Compound  Space group  Case  Functional  Remark  Result
HCl-covered Si(111)-(2×2) adatom–rest-atom reconstruction (7.8 HCl per nm², starting from the bare surface)  -  simulation cell with a 1.53 nm² cross-section parallel to the surface  r2SCAN+rVV10  a rebuilt layer, which a real surface needn't reach; this method missed its lab check on level shifts  highest occupied level of the slab's upper half (relative to vacuum) -5.84 eV; lowest unoccupied level of the slab's upper half (relative to vacuum) -4.48 eV
reaction AlH3(N(CH3)3)* → AlH3* + N(CH3)3* on Mo(110) precovered with 3.6 N(CH3)2 per nm²  -  1.12 nm² of surface per periodic cell  harmonic transition-state theory on optB88-vdW//rev-vdW-DF2  the same calculation in rev-vdW-DF2 missed its lab check on clean surfaces' barriers; the layer rearranges into a higher form than its reference, and a lower one may exist; no saddle, and the path may rise further; may be too fast, as any rise to the separated fragments isn't counted  log10 of the reaction probability per collision from the gas (300 °C, if the layer doesn't block it) 0.0
the gas-phase ligand exchange Si(CH3)3(OCH3) + Al(CH3)3 → Si(CH3)4 + Al(CH3O)(CH3)2  -  -  transition-state theory with Eckart tunneling on PW6B95-D3(BJ)//ωB97X-D3(BJ)  not checked against measurements  log10 of the rate constant in cm³ molecule⁻¹ s⁻¹ (100 °C, high-pressure limit) -23.2; log10 of the rate constant in cm³ molecule⁻¹ s⁻¹ (200 °C, high-pressure limit) -21.7; log10 of the rate constant in cm³ molecule⁻¹ s⁻¹ (300 °C, high-pressure limit) -20.7; log10 of the rate constant in cm³ molecule⁻¹ s⁻¹ (400 °C, high-pressure limit) -20.0
4H-silicon carbide  -  pair made of a C antisite on the Si site and a Si antisite on the C site (CSi–SiC), 4H polytype, charge 0, on the Si site with 4 C at 1.88 to 1.89 Å and the C site with 4 Si at 1.88 to 1.90 Å, atom: Si with 1 C at 1.85 Å and 3 Si at 2.19 to 2.20 Å, part of the defect  r2SCAN ΔSCF  such values missed their lab check; the frozen core may make Si's shifts 10 to 20% too large  core-level Si 2p binding-energy shift (relative to the mean over Si's sites in the perfect crystal) -2.38 eV; initial-state part of the Si 2p shift (relative to the mean over Si's sites in the perfect crystal) -2.10 eV; final-state (screening) part of the Si 2p shift (relative to the mean over Si's sites in the perfect crystal) -0.28 eV
ScAl  Pm-3m  dissolved Cu, rich limits set by the pure elements or spontaneous vacancies, ignoring other compounds  r²SCAN  this method missed its lab check; may not be converged with the cell's size; this route is in doubt  equilibrium activation energy of diffusion by Sc vacancies, from its most stable site (Sc-rich) 4.30 eV; equilibrium activation energy of diffusion by Sc vacancies, from its most stable site (Al-rich) 1.87 eV
gaseous TaF3(OH)  -  name: trifluoro(hydroxo)tantalum  G0W0@ωB97X-D3(BJ)//ωB97X-D3(BJ)  not checked against measurements  binding energy of occupied level 7 (counted from the highest, with levels of like energy grouped) 16.0 eV; binding energy of occupied level 8 (counted from the highest, with levels of like energy grouped) 16.4 eV; binding energy of occupied level 9 (counted from the highest, with levels of like energy grouped) 17.0 eV; binding energy of occupied level 10 (counted from the highest, with levels of like energy grouped) 18.8 eV; binding energy of occupied level 11 (counted from the highest, with levels of like energy grouped) 31.6 eV; binding energy of occupied level 12 (counted from the highest, with levels of like energy grouped) 36.1 eV
the reaction Hf(CpH)(NH2)Cl* → Hf(CpH)Cl* + NH2* on Hf/N-terminated HfN(100)  -  -  harmonic transition-state theory on rev-vdW-DF2  this method missed its lab check on barriers  log10 of the forward rate constant in s⁻¹ (200 °C) 0.2; log10 of the forward rate constant in s⁻¹ (300 °C) 2.4; log10 of the forward rate constant in s⁻¹ (400 °C) 3.9; log10 of the backward rate constant in s⁻¹ (300 °C, per site at unit coverages) 10.4
antiparallel ZnBr2/SnS2 heterobilayer (CdI2-type ZnBr2 on top) in AbC AcB stacking  -  anion positions in capital letters, lowest plane first, strained to remove the lattice mismatch  rev-vdW-DF2  not checked against measurements; sensitive to the choice of valence shells  interlayer spacing between the facing atomic planes 3.123 Å
O at an interstitial site near the interface between (11-20)-oriented 4H-SiC and its SiO2 overlayer  -  d = 0.8 Å from interface 1 into a-SiO2, bonding: 2 Si (q = +1), 2 Si (q = -2)  TASK  one site in one model; one charge is only metastable; the defect moves or rebonds away from this site; a charge may be bound only by the small cell; the same calculation in HSE06 missed its lab check  transition level above valence band of 4H-SiC (+1/0) -0.09 eV
vapor-phase ligand metathesis of SiH(OCH3)3 with SiH4 giving SiH2(OCH3)2 and SiH3OCH3  -  -  ωB97X-D3(BJ)  -  Si-H distance (new bond in the first product) 1.48 Å; Si-H Mayer bond order (new bond in the first product) 0.95; Hirshfeld charge on the Si in the first product 0.44 e; Si-O distance (new bond in the second product) 1.65 Å; Si-O Mayer bond order (new bond in the second product) 1.13; Hirshfeld charge on the Si in the second product 0.38 e
β-gallium oxide  -  Ga-site Ti (TiGa), charge 0, spin 1/2, on the Ga site with 6 O at a mean 2.00 Å, about Cs symmetry, nucleus: Ga with 6 O at 1.93 to 2.07 Å, 3.07 Å from the atom with the most spin, mean of 2 alike  PBEsol on HSE06 geometries  the isotropic part lacks core polarization  isotropic ⁶⁹Ga hyperfine coupling a 305 MHz; axial ⁶⁹Ga hyperfine coupling b (A∥ = a + 2b) 1.05 MHz
amorphous HfO2 surface with F at an areal density of 6.7 atoms/nm²  -  Hf atom (bonded to 4 N, and to F of the surface) of intact adsorbed Hf(NMe2)4, adsorbed at a surface density of 0.84 × 10¹⁴ per cm²  r2SCAN on r2SCAN+rVV10 geometries  one small patch, and a learned potential made the glass; the surface is metastable, as it has a lower form  Bader charge of Hf (ground state) 2.38 e; Bader charge of Hf (with the core hole, counting its charge) 2.38 e; adsorbate's gain of Bader electrons with the core hole (which overstates the charge transfer) 0.14
gaseous ZrCl2I  -  name: dichloroiodozirconium  G0W0@ωB97X-D3(BJ)//ωB97X-D3(BJ)  not checked against measurements  binding energy of occupied level 1 (counted from the highest, with levels of like energy grouped) 8.1 eV; binding energy of occupied level 2 (counted from the highest, with levels of like energy grouped) 10.4 eV; binding energy of occupied level 3 (counted from the highest, with levels of like energy grouped) 11.3 eV; binding energy of occupied level 4 (counted from the highest, with levels of like energy grouped) 12.3 eV; binding energy of occupied level 5 (counted from the highest, with levels of like energy grouped) 12.6 eV; binding energy of occupied level 6 (counted from the highest, with levels of like energy grouped) 13.1 eV
amorphous Ga-Zn oxide (Ga:Zn = 2:1)  -  O atom (bonded to 2 Ga and 1 Zn; to 2 Ga and 2 Zn without the defect; 2.86 Å from the defect) at an O vacancy (charge +2; the missing O was bonded to 2 Ga and 1 Zn; nearest metals Ga at 2.0 Å, Ga at 2.3 Å, Zn at 2.5 Å, Ga at 3.1 Å and Ga at 3.4 Å)  r²SCAN  such values missed their lab check; a learned potential made the glass; includes a lasting rearrangement of the glass  quadrupole coupling C_Q of ¹⁷O 4.91 MHz; field-gradient asymmetry η 0.42
NiCl2* on Al/Ni-terminated NiAl(110) precovered with 7.5 Cl*/nm²  -  0.94 nm² of surface per periodic cell  optB88-vdW//rev-vdW-DF2  the same calculation in rev-vdW-DF2 missed its lab check on clean surfaces; an adsorbed state may be short-lived  adsorption energy (negative if bound) -2.27 eV; change in adsorption energy from the clean surface (positive if weaker) 0.82 eV
protonolysis reaction SiCl(CH3)(OH)2(g) + H2O(g) → SiCl(OH)3(g) + CH4(g)  -  -  ωB97M-V//ωB97X-D3(BJ)  -  Eckart tunneling factor at the highest transition state (100 °C) 2.8; Eckart tunneling factor at the highest transition state (200 °C) 1.8; Eckart tunneling factor at the highest transition state (300 °C) 1.5; Eckart tunneling factor at the highest transition state (400 °C) 1.3
amorphous Si2N2O with 1.7 NH2, 3.4 OH and 3.4 NH per nm²  -  etch step (*NH)(*O)SiF2 + HF(g) + HF(g) → (*NH)SiF3 + *OH + HF(g) (HF breaking the Si-O back bond, with a second HF as the proton's relay; once the site has reacted with 1 HF), at the Si that starts bonded to F at 1.58, F at 1.60, O at 1.62 and N at 1.68 Å, whose 1.62 Å bond breaks, 1.18 nm² cell  HSE06-D3(BJ)//r2SCAN+rVV10  one patch of a glass that a learned potential made; one site of one small amorphous model; the surface is metastable, as it has a lower form  calculated gap of the thin slab with its surface states (before the step) 5.13 eV; highest occupied level of the slab (before the step, relative to vacuum) -6.18 eV; lowest unoccupied level of the slab (before the step, relative to vacuum) -1.05 eV
a-InGaO (In:Ga = 3:1)  -  In atom (bonded to 5 O; 3.45 Å from the defect) (the lower in shift of 2 such) at an O vacancy with one H 3.7 Å away (charge -1; as H on metal; the missing O was bonded to 2 In and 1 Ga; the metals nearest to the vacant site are In at 2.0 Å, In at 2.0 Å, In at 3.4 Å, In at 3.4 Å and In at 3.5 Å)  r²SCAN  not checked against measurements; a learned potential made the glass; metals trap two of the electrons, and in HSE06 such forms are almost never as stable as charge +1; without the cell's charged background, about 0.2 eV higher per unit of positive charge; with the core hole its sign may differ  initial-state In 1s binding-energy shift (relative to its element's mean in the defect-free film) -0.18 eV; initial-state In 1s binding-energy shift (relative to the same atom without the defect) -0.57 eV
SiO2(0001) (α-quartz, bare, siloxane termination)  -  reaction SiH(NMe2)3 → SiH(NMe2)2* + NMe2* (dissociative adsorption), calculated in a cell of 1.44 square nanometers  rev-vdW-DF2//r2SCAN+rVV10  not checked against measurements  adsorption energy before reaction (negative if bound) -0.46 eV
Al substitution for Mo at the (112)[1-10] symmetric tilt GB in C11b-type MoSi2  -  one impurity atom per 0.82 nm²  PBEsol  not checked against measurements  segregation energy from a substitutional site in bulk MoSi2 (negative if bound) (most stable site) -1.16 eV
reaction TiCpCl3* → TiCl3* + (Cp)* on Al-terminated γ-TiAl(110) precovered with 7.3 CH3 per nm²  -  1.37 nm² of surface per periodic cell  harmonic transition-state theory on rev-vdW-DF2  this method missed its lab check on clean surfaces' barriers; the saddle has no imaginary mode on a rigid slab; the surface itself rearranges; the program warned about an electronic state; counts from the reactant's rearranged layer; a lower path may have been missed; DFT didn't follow the whole path; may be too fast, as any rise to the separated fragments isn't counted  log10 of the reaction probability per collision from the gas (300 °C, if the layer doesn't block it) -10.0
gaseous α-terpinene  -  name: 1-isopropyl-4-methyl-1,3-cyclohexadiene  binary-encounter-Bethe (BEB) theory on G0W0 levels//ωB97X-D3(BJ)  not checked against measurements  electron-impact ionization rate coefficient (Maxwellian electrons, kT = 2 eV) 8.7e-16 m³/s; electron-impact ionization rate coefficient (Maxwellian electrons, kT = 3 eV) 6.1e-15 m³/s; electron-impact ionization rate coefficient (Maxwellian electrons, kT = 5 eV) 3.8e-14 m³/s; electron-impact ionization rate coefficient (Maxwellian electrons, kT = 10 eV) 1.9e-13 m³/s
reaction Ru(tmm)(CO)3* → Ru(tmm)(CO)2* + CO* on Al-terminated RuAl(100) precovered with 3.1 CH3CH(CH2)CH3 per nm²  -  1.61 nm² cell, tmm: trimethylenemethane  RPBE//rev-vdW-DF2  -  energy of the transition state less that on the clean surface, both relative to the gas 1.88 eV
gaseous SH(OiPr)  -  name: hydrido(isopropoxo)sulfur  binary-encounter-Bethe (BEB) theory on G0W0 levels//ωB97X-D3(BJ)  not checked against measurements  total electron-impact ionization cross section at 10 eV 0.0958 Å²; total electron-impact ionization cross section at 12 eV 0.549 Å²; total electron-impact ionization cross section at 15 eV 1.85 Å²; total electron-impact ionization cross section at 20 eV 4.98 Å²; total electron-impact ionization cross section at 30 eV 9.65 Å²; total electron-impact ionization cross section at 50 eV 13.5 Å²